Compound; Symmetry; Case; Method; Remark; Result
TiN(111) with NH adsorbed at 100% of the lattice positions that the next N atoms would occupy; -; "Cl atom (in AlCl2; bonded to Al; accepting an H bond from N; one of 2 alike) of the adsorbed product of the step N-H* + AlCl3 → N-AlCl2* + HCl, coverage 1.08 per nm²"; RPBE ΔSCF on r²SCAN+rVV10 geometries; "not checked against measurements; an idealized termination; the product may have lower forms"; BE(Cl 2p3/2) + Φ(adsorbate-free surface) − BE(Cl 2p3/2, Cl bonded to Al in AlCl3 gas) -4.81 eV
baddeleyite (ZrO2); -; iridium at the zirconium position, net spin 3 μB at charge +2 and 2 μB at charge +1; r2SCAN meta-GGA; "the spin is unsure; the host also self-traps holes; such energies were too low in their lab check"; E_opt (vertical), hole photoionization to the valence band from charge +2 1.38 eV
the reaction Ni(CH2CHCH2)2* → Ni(CH2CHCH2)(CH2CCH2)* + H* on Ni-terminated δ-Ni2Si(100) (axes b < a < c) precovered with 6.7 CH3 per nm²; -; 1.05 nm² cell; rev-vdW-DF2; the layer rearranges into a higher form than its reference, and a lower one may exist; "r(C···H) of the scissile bond in the transition structure 1.75 angstrom; rigid-slab imaginary frequency at the first-order saddle point, given as a positive number 750 cm⁻¹; transition-state net Bader charge of the adsorbate -0.24 e; change in forward activation energy on including zero-point energy -0.17 eV"
hydroxylated bixbyite In2O3(111) surface with 3.4 bridging OH/nm²; -; "band of the Hf-O stretch of O bonded to Hf and three In (mixed with the symmetric In-O stretch of O bonded to Hf and three In; one mode per cell) at the reacting site after the step O-H* + HfCl4 → O-HfCl3* + HCl, 1.8 nm² cell"; r²SCAN+rVV10; "such values missed their lab check in r2SCAN+rVV10; the product may have lower forms"; "harmonic frequency 694 cm⁻¹; harmonic wavenumber ν̃ of the deuterated analogue (D instead of H) 703 cm⁻¹"
intermediate in the aqueous oxidation of the Si-Si bond of SiF-Si across the dimer of a nine-atom cage cut from Si(100) and capped with H (a cluster model of silicon) by HO2⁻; -; "3 further explicit waters, etchant at 1 mol/L, multistep oxidation; at this point: adduct"; B3LYP-D4/C-PCM; -; "Si–Si(leaving group) distance 2.535 angstrom; new-bond length d(Si–O) 1.763 angstrom; new bond–leaving group bond angle 80 °"
Al(CH3)F(a) → AlF(a) + CH3(a) at the Al-terminated Ni2Al3(10-11) surface; -; -; harmonic transition-state theory on r²SCAN+rVV10//rev-vdW-DF2; "the same calculation in rev-vdW-DF2 missed its lab check on barriers; the barrier may be too low, as DFT didn't follow the whole path"; "log10 of the forward rate coefficient in s⁻¹ at 200 °C 7.3; log10 of the forward rate coefficient in s⁻¹ at 300 °C 8.3; log10 of the forward rate coefficient in s⁻¹ at 400 °C 9.0; log10 of the backward rate constant in site⁻¹ s⁻¹ at 300 °C and unit coverages 6.4"
bare β-Si3N4(10-10); -; "surface Si atom (bonded to 3 N, and to O of the adsorbate; 0.2 Å above the adsorbate-free surface's top heavy atom) beside intact adsorbed H2O, coverage 0.76 per nm²"; r²SCAN+rVV10; -; "shortest Si–N bond 1.65 angstrom; largest bonded Si–N distance 1.68 angstrom; surface–adsorbate Si–O bond length 1.87 angstrom"
a-In-Ga-O (cation ratio In:Ga = 1:5); -; "H atom (of a hydroxyl; nearest O at 0.997 and 1.76 Å; its O has Ga at 1.93 Å (which has 4 O), Ga at 2.03 Å (5 O), In at 2.46 Å (6 O)) at interstitial H (charge +1; as a hydroxyl; nearest metals Ga at 2.5 Å, In at 2.6 Å, Ga at 2.6 Å, Ga at 2.7 Å and In at 2.8 Å)"; LAK on r²SCAN geometries; "such values missed their lab check, which had only other elements; a learned potential made the glass"; "²H quadrupole coupling constant C_Q 0.198 MHz; η (EFG) 0.11"
breaking of the Si-Ge bond in a cluster model of SiGe, SiH2(OH)-GeH3, on reaction with NH2O⁻ in the aqueous phase; -; 3 further explicit waters, etchant at 1 mol/L, associative path; ωB97M-V/SMD//B3LYP-D4; "this method missed its lab check; the change with temperature is unreliable; ωB97M-V's barriers for Ge and SiGe are far above those from measured etch rates"; "free energy of activation ΔG_act (80 °C, max. rise from reactants or any prior minimum) 31.9 kJ mol⁻¹; log10 of the per-bond transition state theory rate in s⁻¹ at 80 °C in 1 M etchant 8.1"
the aqueous cleavage of the Si-N bond of SiF3-N(SiH3)2 (a cluster model of silicon nitride) by F⁻; -; 1 further explicit water, etchant at 1 mol/L, an alternative to the lowest path found, associative path; DLPNO-CCSD(T)/CBS//B3LYP-D4 plus ωB97M-V/SMD solvation; "this method missed its lab check; rough, as a constrained structure stands in for a saddle; with so few waters the barrier may be far off; ωB97M-V's Si-N barriers are far below those from measured etch rates"; free energy of activation ΔG_act (25 °C, max. rise from reactants or any prior minimum) 78.7 kJ mol⁻¹
single interstitial Mg atom in a-CaMgSi2O6; -; charge 0, mean over cells' lowest sites; HSE06 on r²SCAN geometries; "not checked against measurements; a learned potential made the glass"; solution energy relative to a free magnesium atom -1.63 eV
zinc-blende GaAs; F-43m; As on Ga's site next to a vacancy of Ga, charge 0, spin 1/2, about C1 symmetry, nucleus: As with 3 Ga at 2.42 to 2.45 Å, 3.66 Å from the atom with the most spin; DD-PBE0 on HSE06 geometries; "probably depends on the cell's size; the isotropic part lacks core polarization"; "⁷⁵As isotropic hyperfine coupling constant a_iso 56.3 MHz; axial component T of the As-75 hyperfine tensor (A∥ = a_iso + 2T) 12.7 MHz"
bare Ir(111); -; band of the scissor of CH2 bonded to C and Ir (one mode per cell) at the reacting site after the step ZnEt2 → ZnEt* + Et*, 1.0 nm² cell; rev-vdW-DF2; "not checked against measurements; the product may have lower forms"; surface-normal component of the infrared intensity per cell 0.1 km/mol
alpha-AlF3 (01-12), 6-fold coordinated site; -; reaction Al(acac)2* + F* + Sn(acac)2(g) → Al(acac)3* + SnF(acac)(g) at a top Al atom (originally bonded to 6 F), 1.92 nm² cell; ωB97M-V//r²SCAN+rVV10; "not checked against measurements; a state may be metastable; crowded by its periodic images"; energy change on ligand uptake 0.64 eV
a-In–Ga–Zn–O with cation ratio In:Ga:Zn = 3:2:1; -; "In atom (with a share of the trapped electrons; neighbours O at 2.11, 2.11, 2.21, 2.45 and 2.50 Å; nearest metal Ga at 3.05 Å; 3.49 Å from the defect) at interstitial H (charge -1; as a hydroxyl; nearest metals Ga at 2.5 Å, In at 2.7 Å, In at 2.9 Å, In at 2.9 Å and In at 3.0 Å)"; r²SCAN ΔSCF; "not checked against measurements; a learned potential made the glass; it may ionize in a larger cell; metals trap two of the electrons, and in HSE06 such forms are almost never as stable as charge +1; includes a lasting rearrangement of the glass; without the cell's charged background, about 0.2 eV higher per unit of positive charge"; XPS chemical shift ΔEb of the In 3d level relative to its mean in the defect-free film -0.55 eV
Ti2AlN; P6_3/mmc; MAX-phase structure, in shear on (0001) along [2-1-10], other stresses relaxed; RPBE; -; "true shear stress at a shear strain of 1.4% 1.71 GPa; true shear stress at a shear strain of 3.5% 4.20 GPa; true shear stress at a shear strain of 7% 7.95 GPa; true shear stress at a shear strain of 10.5% 10.8 GPa; true shear stress at a shear strain of 12.2% 11.8 GPa; true shear stress at a shear strain of 14% 12.5 GPa"
diamond-cubic Ge; Fd-3m; interstitial Co, charge +1, 2 unpaired electrons, no free-carrier scattering; PBEsol (partly with r²SCAN force constants) + T-matrix and Boltzmann transport; "the same calculation in r2SCAN missed its lab check on dopants that give free carriers; leaves out scattering by the defect's spin or reorientation; the host's gap nearly or wholly closes in this functional; sensitive to a small gap between the defect's levels"; "defect concentration for a 10% reduction in lattice thermal conductivity at 300 K 1.3e+19 cm^-3; defect concentration for a 50% reduction in lattice thermal conductivity at 300 K 3.3e+20 cm^-3"
HCOOH(ads) → COOH(ads) + H(ads) on Ru(10-15) with 1.2 nm⁻² of preadsorbed 2,4-dimethylpentadienyl; -; 1.69 nm² cell, dmpd: 2,4-dimethylpentadienyl; harmonic transition-state theory on RPBE//rev-vdW-DF2; -; "log10 of the forward rate coefficient in s⁻¹ at 200 °C 11.5; log10 of the forward rate coefficient in s⁻¹ at 300 °C 11.8; log10 of the forward rate coefficient in s⁻¹ at 400 °C 12.1; log10 of the backward rate constant in site⁻¹ s⁻¹ at 300 °C and unit coverages 5.2"
pristine Al(111) slab; -; band of the Al-C stretch of C bonded to Al and O (one mode per cell) at the reacting site after the step Ru(dmbd)(CO)3 → Ru(dmbd)(CO)2* + CO* (dmbd = 2,3-dimethylbutadiene), 1.1 nm² cell; r²SCAN+rVV10; the product may have lower forms; "mean bond length ⟨r⟩ of the stretching bonds 1.994 angstrom; Cartesian interatomic force constant along the bond 5.4 eV/Å²"
amorphous In-Ga oxide (In:Ga = 2:1); -; O atom (bonded to 1 In and 2 Ga at 1.82 to 2.16 Å), defect-free, quenched sample 5; LAK on r²SCAN geometries; "such values missed their lab check; a learned potential made the glass"; ¹⁷O C_Q 5.27 MHz
Cu; Fm-3m; atomic iodine adsorbed on the (111) surface, unreconstructed, with the A step (close-packed, with a square microfacet), on the vicinal (557) surface with terraces 12.4 Å wide, one I per 7.6 Å of step, with I at the step, in an fcc hollow, bonded to 1 Cu of the step's edge and 2 Cu of the terrace; r²SCAN+rVV10 on rescaled PBEsol geometries; not checked against measurements; E − E(most stable terrace site) -0.09 eV
a 5-atom Pt cluster on bare RuAl(110); -; lowest form found, unreacted with the surface; RPBE; "the same calculation in r2SCAN+rVV10 missed its lab check; a larger cell may hold a lower, longer shape"; "binding energy per atom relative to isolated adatoms (positive = bound) 0.11 eV; detachment energy of one atom to an isolated adatom 0.32 eV; per-atom energy with the bulk metal as zero -0.14 eV; mean adsorption energy per atom relative to free atoms (positive = exothermic) 4.97 eV; energy cost of dividing into two surface-bound clusters with 3 and 2 atoms 0.23 eV"
rhombohedral BaTiO3; -; manganese at the titanium position; DD-RSH-CAM; -; "nearest-neighbour distance dNN of Mn (neighbour: O), charge -1 1.87 angstrom; Mn displacement from the ideal lattice site, charge state -1 0.11 angstrom; nearest-neighbour distance dNN of Mn (neighbour: O), charge -2 2.17 angstrom; Mn displacement from the ideal lattice site, charge state -2 0.13 angstrom; nearest-neighbour distance dNN of Mn (neighbour: O), charge -3 2.15 angstrom; Mn displacement from the ideal lattice site, charge state -3 0.14 angstrom"
ordered AlSb0.75As0.25; P-43m; nickel at the aluminum position, an ordered alloy; r²SCAN+rVV10 with HSE06 band edges; "a further charge may be stable; this method missed its lab check"; lowest charge state that is stable -1 e